First-principles data

Within r2SCAN, the (10-10) surface of Mg3Y2Au4 (space group P-3m1) (8.2 Å film) (remark: doubtful: the cells may differ in a second way, such as a distortion that only some of them made, so their differences needn't come from the stated change) is found to have a surface energy γ of 1.07 J m-2.